DFT results

compound & space group & method & result \\
\hline
Cs4(OCN)Cl3(110) & No. 107 & r2SCAN & γ_surf 0.2 J/m² \\
MgZn7Co16S32 & No. 215 & r2SCAN & volume 16 A^3/atom \\